## NiCdInZn (space group P4mm, no. 99), same cell size and shape as PtCdInZn
DFT (PBEsol) results
DOS within ~0.2 eV of EF: 0.349 states/eV per atom
avg. Fermi velocity vF: 7.485 10⁵ m/s